{"formula": "O at the Σ17 (530)[001] STGB in bcc Mo", "case": "one segregated atom for every 0.87 nm² of boundary", "xc": "DFT (PBEsol)", "remark": "only its sign in r2SCAN was checked against measurements", "effect of solute on work of separation, per solute atom, Rice-Wang (positive = cohesion-enhancing, negative = embrittling), without solute rearrangement to other surface sites [eV]": -1.94}
{"formula": "C segregated to the coincidence interface between Mo(001) and TiN(001)", "case": "area per solute 0.79 nm², supercell with 8:9 surface cells, rotation angle 45°, in-plane strains in TiN of -0.7% and -0.7%", "xc": "RPBE", "remark": "the same calculation in r2SCAN missed its lab check; an idealized interface, with no sites tried inside the TiN", "change in ideal work of separation per segregant atom, Rice-Wang thermodynamic model, segregant on the Mo fracture surface (negative if embrittling) [eV]": -0.47}
{"formula": "C segregated at the Σ9 (114)[1-10] symmetric tilt grain boundary in fcc Cu", "case": "one segregated atom for every 1.08 nm² of boundary", "xc": "RPBE", "remark": "only its sign in r2SCAN was checked against measurements; the fracture surfaces are metastable", "free-surface minus interface segregation energy per solute atom (Rice-Wang, negative = embrittling), with the most stable site on either fracture surface [eV]": -0.50}
{"formula": "H interstitial in the (211) twin boundary of WSi2 with the C11b structure", "case": "one segregated atom for every 0.85 nm² of boundary", "xc": "RPBE", "remark": "not checked against measurements", "effect of solute on work of separation, per solute atom, Rice-Wang (positive = cohesion-enhancing, negative = embrittling), without solute rearrangement to other surface sites [eV]": -1.06}
{"formula": "interstitial C at the coincidence interface of NiAl(110) with two sheets of graphene", "case": "one solute atom per 1.04 nm², matched at 9:20 surface cells, rotated by 30°, graphene strained by 0.8% and -1.2%", "xc": "r²SCAN+rVV10", "remark": "the same calculation in r2SCAN missed its lab check; an idealized interface, with no sites tried inside the graphene; may not be fully relaxed", "change in ideal cleavage energy per impurity atom with the impurity staying on graphene (Rice–Wang, negative if weakening) [eV]": 5.63, "change in the work of separation per area (solute on the graphene fracture surface) [J/m²]": 0.87}
{"formula": "Cl substituting for Ru at the Σ5 (310)[001] symmetric tilt grain boundary in CsCl-type RuAl", "case": "one solute atom per 0.84 nm²", "xc": "DFT (PBEsol)", "remark": "not checked against measurements", "free-surface minus interface segregation energy per solute atom (Rice-Wang, negative = embrittling), with the most stable site on either fracture surface [eV]": -3.21}
{"formula": "In at the Cu(111)/β-Si3N4(0001) coincidence interface", "case": "area per solute 0.50 nm², supercell with 9:1 surface cells, rotation angle 0°, in-plane strains in Si3N4 of -0.3% and -0.3%", "xc": "DFT (r2SCAN)", "remark": "this method missed its lab check; an idealized interface, with no sites tried inside the Si3N4; the conductor would break within itself first; the fracture surfaces are metastable", "change in ideal work of separation per segregant atom, Rice-Wang thermodynamic model, segregant on the Cu fracture surface (negative if embrittling) [eV]": -0.98, "Δ(2γ_int), solute on the Cu fracture surface [J m-2]": -0.32}
{"formula": "Al_Si substitution at the CSL Σ5 (310)[001] symmetric tilt boundary in CaF2-structured CoSi2", "case": "one segregated atom for every 0.89 nm² of boundary", "xc": "DFT (r2SCAN)", "remark": "not checked against measurements; the fracture surfaces are metastable; a lower, rearranged form isn't counted; the host has moments that may be an artifact", "free-surface minus interface segregation energy per solute atom (Rice-Wang, negative = embrittling), with the most stable site on either fracture surface [eV]": -0.04, "change in work of separation per unit area (solute at its most stable site on either fracture surface) [J m-2]": -0.01, "energy to transfer the solute from a substitutional site in bulk CoSi2 to its most stable site on either fracture surface [eV]": -0.66}
{"formula": "Mn at the coincidence heterointerface of Cu(111) on Si-terminated 3C-SiC(111)", "case": "area per solute 0.72 nm², supercell with 13:9 surface cells, rotation angle 13.9°, in-plane strains in SiC of -1.4% and -1.4%", "xc": "DFT (r2SCAN)", "remark": "this method missed its lab check; an idealized interface, with no sites tried inside the SiC; may not be fully relaxed; the conductor would break within itself first", "change in ideal work of separation per segregant atom, Rice-Wang thermodynamic model, segregant on the Cu fracture surface (negative if embrittling) [eV]": 0.19, "Δ(2γ_int), solute on the Cu fracture surface [J m-2]": 0.04}
{"formula": "bcc W Σ5 (210)[001] symmetrical tilt grain boundary with O impurity", "case": "one segregated atom for every 0.90 nm² of boundary", "xc": "DFT (r2SCAN)", "remark": "only its sign was checked against measurements", "effect of solute on work of separation, per solute atom, Rice-Wang (positive = cohesion-enhancing, negative = embrittling), without solute rearrangement to other surface sites [eV]": -2.05, "ΔW_sep (solute at its as-cleaved surface site) [J m-2]": -0.37}
{"formula": "In at the Σ7 (21-30)[0001] symmetric tilt grain boundary in hcp Ru", "case": "one solute atom per 0.61 nm²", "xc": "RPBE", "remark": "only its sign in r2SCAN was checked against measurements; the host has moments that may be an artifact", "free-surface minus interface segregation energy per solute atom (Rice-Wang, negative = embrittling), with the most stable site on either fracture surface [eV]": -1.08}
{"formula": "F at the Mo(110)/TaN(0001) coincidence interface with N-terminated WC-type TaN", "case": "area per solute 1.05 nm², supercell with 15:14 surface cells, rotation angle 0.4°, in-plane strains in TaN of 1.4% and -0.7%", "xc": "RPBE", "remark": "the same calculation in r2SCAN missed its lab check; an idealized interface, with no sites tried inside the TaN; the fracture surfaces are metastable", "change in ideal work of separation per segregant atom, Rice-Wang thermodynamic model, segregant on the Mo fracture surface (negative if embrittling) [eV]": -3.95}
{"formula": "interstitial F at a Σ5 (310)[001] symmetric tilt grain boundary in Cu3Au-structured Al3Sc", "case": "one segregated atom for every 1.06 nm² of boundary", "xc": "RPBE", "remark": "not checked against measurements", "effect of solute on work of separation, per solute atom, Rice-Wang (positive = cohesion-enhancing, negative = embrittling), without solute rearrangement to other surface sites [eV]": -1.35}
{"formula": "S substituting for Si at the coincidence interface of Pnma NiSi(010) with two sheets of graphene", "case": "1 solute per 1.13 nm², 4:21 surface-cell coincidence, twist 12.6°, graphene strain 2.4% and 1%", "xc": "rev-vdW-DF2", "remark": "the same calculation in r2SCAN missed its lab check; an idealized interface, with no sites tried inside the graphene", "Rice-Wang ΔW_sep per solute, solute retained on the cleaved NiSi surface (< 0 embrittling) [eV]": -0.22}
{"formula": "N at the Ru(0001)/Ti(0001) coincidence interface", "case": "1.01 nm² of interface per solute atom, supercell with 16:13 surface cells, rotation angle 13.9°, in-plane strains in Ti of 2.2% and 2.2%", "xc": "DFT (PBEsol)", "remark": "the same calculation in r2SCAN missed its lab check; an idealized interface, with no sites tried inside the Ti; the conductor would break within itself first", "change in ideal work of separation per segregant atom, Rice-Wang thermodynamic model, segregant on the Ti fracture surface (negative if embrittling) [eV]": -1.22}
{"formula": "interstitial H at the coincidence interface of Al3Sc(111) with Ru(0001)", "case": "one solute atom per 0.87 nm², matched at 3:13 surface cells, rotated by 16.1°, Ru strained by 2.7% and 2.7%", "xc": "DFT (PBEsol)", "remark": "the same calculation in r2SCAN missed its lab check; an idealized interface, with no sites tried inside the Ru; the conductor would break within itself first", "Rice-Wang ΔW_sep per solute, solute retained on the cleaved Al3Sc surface (< 0 embrittling) [eV]": -0.47}